Computed values

[band alignment in G0W0 (on r2SCAN's bands)] IrSnSe (0 0 1) surface (space group P2₁/c) (remark: about 0.4 eV more on a face of like energy): limiting band-offset barrier for carriers from InP (G₀W₀) = -0.72 eV